DFT results

| formula | case | method | remark | molecular E_ads, negative for exothermic adsorption [eV] |
|---|---|---|---|---|
| amorphous SiO2 film surface with an areal OH density of 4.1/nm² | bis(ethylcyclopentadienyl)ruthenium adsorbed on a full inhibitor layer of butanoic acid (bound by nPrCOOH + OH* → C4H7O2* + H2O; 3.4 per nm²), less one molecule per cell,, surface cell area 1.45 nm² | rev-vdW-DF2//r²SCAN+rVV10 | not checked against measurements; one patch of a glass that a learned potential made; the slab has a lower form | -0.71 |